Within rev-vdW-DF2, an ordered monolayer of the thiol C10H5F17S (R-SH → RS* + ½ H2, R = 1H,1H,2H,2H-perfluorodecyl) on bare (100) surface of TiN (2-molecule cell, 3.2 molecules/nm²) (remark: this kind of calculation missed its lab check; such changes were mostly too negative) is found to have a ΔΦ of 1.54 eV. Within rev-vdW-DF2, an ordered monolayer of the carboxylic acid C13H23F3O2 (R-COOH → RCOO* + H*, R = 12,12,12-trifluorododecyl, H* on a surface anion) on bare (111) surface of Cu₂O (1-molecule cell, 3.23 molecules/nm²) (remark: this kind of calculation missed its lab check; such changes were mostly too negative; a non-stoichiometric surface may be more stable; protons moved, so the layer isn't quite the equation's product; includes a rearrangement of the surface) is found to have a change in work function after coating, taken as the vacuum-level step with band bending neglected of -0.53 eV. An ordered monolayer of the amine C6H7N (R-NH2 → RNH2*, R = phenyl) on clean monoclinic WO₃(001) (1-molecule cell, 1.84 molecules/nm²) was studied in BEEF-vdW on rev-vdW-DF2 geometries (remark: this kind of calculation missed its lab check; such changes were mostly too negative), where its change in work function after coating, taken as the vacuum-level step with band bending neglected equals -1.05 eV. An ordered monolayer of the carboxylic acid C12H22O2 (R-COOH → RCOO* + ½ H2, R = undec-10-enyl) on bare Cu(111) (4.55 molecules per nm², 1 per cell) was studied in r²SCAN+rVV10 on rev-vdW-DF2 geometries (remark: this kind of calculation missed its lab check; such changes were mostly too negative), where its ΔΦ equals -0.76 eV. An ordered monolayer of the phosphonic acid C8H19O3P (R-PO(OH)2 → RPO3H* + ½ H2, R = octyl) on bare Co(0001) surface (1-molecule cell, 3.81 molecules/nm²) was studied in optB88-vdW on rev-vdW-DF2 geometries (remark: this kind of calculation missed its lab check; such changes were mostly too negative; noisy by about 0.05 eV), where its ΔΦ equals -1.43 eV. An ordered monolayer of the carboxylic acid C5H10O2 (R-COOH → RCOO* + ½ H2, R = butyl) on bare Ta(110) (5.21 molecules per nm², 2 per cell) was studied in rev-vdW-DF2 (remark: this kind of calculation missed its lab check; such changes were mostly too negative; a carboxylate has bent over, and binds through its carbon too), where its ΔΦ equals -2.21 eV. Within optB88-vdW on rev-vdW-DF2 geometries, an ordered monolayer of the thiol C11H24OS (R-SH → RS* + ½ H2, R = 11-hydroxyundecyl) on bare Ru(0001) (4.54 molecules per nm², 2 per cell) (remark: this kind of calculation missed its lab check; such changes were mostly too negative; noisy by about 0.05 eV) is found to have a ΔΦ of -2.14 eV. An ordered monolayer of the thiol C7H8S (R-SH → RS* + ½ H2, R = benzyl) on bare Au(111) surface (2-molecule cell, 3.92 molecules/nm²) was studied in optB88-vdW on rev-vdW-DF2 geometries (remark: this kind of calculation missed its lab check; without the metal adatoms that real thiolates bind; such changes were mostly too negative; noisy by about 0.05 eV; without the herringbone reconstruction), where its ΔΦ equals -1.23 eV. Within BEEF-vdW on rev-vdW-DF2 geometries, an ordered monolayer of the phosphonic acid C4H11O3P (R-PO(OH)2 → RPO3H* + ½ H2, R = butyl) on bare Ag(111) surface (1-molecule cell, 3.47 molecules/nm²) (remark: this kind of calculation missed its lab check; such changes were mostly too negative) is found to have a ΔΦ of -0.42 eV. Within BEEF-vdW on rev-vdW-DF2 geometries, an ordered monolayer of the alkyne C8H6 (Si-H* + R-C≡CH → Si-CH=CHR*, R = phenyl) on Si(100)-(2×1), with one H on each dimer atom (3.38 molecules per nm², 2 per cell) (remark: this kind of calculation missed its lab check; such changes were mostly too negative) is found to have a change in work function after coating, taken as the vacuum-level step with band bending neglected of -0.88 eV. Within BEEF-vdW on rev-vdW-DF2 geometries, an ordered monolayer of the thiol C11H24S (R-SH → RS* + ½ H2, R = undecyl) on bare Pt(111) surface (2-molecule cell, 4.28 molecules/nm²) (remark: this kind of calculation missed its lab check; such changes were mostly too negative) is found to have a ΔΦ of -2.12 eV. Within r²SCAN+rVV10 on rev-vdW-DF2 geometries, an ordered monolayer of the carboxylic acid C11H5F17O2 (R-COOH → RCOO* + H*, R = 1H,1H,2H,2H-perfluorodecyl, H* on a surface anion) on bare monoclinic ZrO2(-111) (2.25 molecules per nm², 1 per cell) (remark: this kind of calculation missed its lab check; such changes were mostly too negative) is found to have a change in work function after coating, taken as the vacuum-level step with band bending neglected of 0.13 eV. Within r²SCAN+rVV10 on rev-vdW-DF2 geometries, an ordered monolayer of the carboxylic acid C5H10O2 (R-COOH → RCOO* + H*, R = butyl, H* on a surface anion) on bare anatase TiO2(101) (5.17 molecules per nm², 2 per cell) (remark: this kind of calculation missed its lab check; such changes were mostly too negative; protons moved, so the layer isn't quite the equation's product) is found to have a change in work function after coating, taken as the vacuum-level step with band bending neglected of -1.56 eV. An ordered monolayer of the aminosilane C15H35NOSi (O-H* + R-SiMe2(NMe2) → O-SiMe2R* + HNMe2, R = 11-hydroxyundecyl) on hydroxylated α-quartz SiO₂(0001) (9.7 geminal silanols/nm²) (2-molecule cell, 3.25 molecules/nm²) was studied in rev-vdW-DF2 (remark: this kind of calculation missed its lab check; such changes were mostly too negative), where its change in work function after coating, taken as the vacuum-level step with band bending neglected equals -0.93 eV. Within optB88-vdW on rev-vdW-DF2 geometries, an ordered monolayer of the phosphonic acid C12H11O3P (R-PO(OH)2 → RPO3H* + H*, R = biphenyl-4-yl, H* on a surface anion) on Al₂O₃(0001) (α phase, clean surface) (1-molecule cell, 2.56 molecules/nm²) (remark: this kind of calculation missed its lab check; such changes were mostly too negative; protons moved, so the layer isn't quite the equation's product; includes a rearrangement of the surface) is found to have a change in work function after coating, taken as the vacuum-level step with band bending neglected of -0.65 eV. An ordered monolayer of the phosphonic acid C18H39O3P (R-PO(OH)2 → RPO3* + H2, R = octadecyl) on bare Mo(110) surface (2-molecule cell, 4.09 molecules/nm²) was studied in optB88-vdW on rev-vdW-DF2 geometries (remark: this kind of calculation missed its lab check; such changes were mostly too negative; noisy by about 0.05 eV), where its ΔΦ equals -1.48 eV.